W replacing Co at the Σ = 5 (310)[001] symmetrical tilt grain boundary in C1 (fluorite) CoSi2, 1.12 at/nm² of solute by RPBE (remark: not checked against measurements; a lower structure may exist; a lower, rearranged form isn't counted) → segregation energy at the most favorable site relative to the corresponding bulk CoSi2 site, negative if segregating -1.99 eV